{"compound": "Si(100)-(2×1) with one NH2 and one H coadsorbed on each dimer in a non-alternating arrangement along the row", "system": "O atom (in CH2O2; bonded to H and C) of reacted HCOOH (inserted into a surface Si-Si bond), θ = 0.85 nm⁻²", "method": "HSE06 ΔSCF on r2SCAN+rVV10 geometries", "remark": "other products may be lower", "EB(O 1s) (adsorbate-free surface E_vac = 0, calibrated to one experimental line) [eV]": 536.81}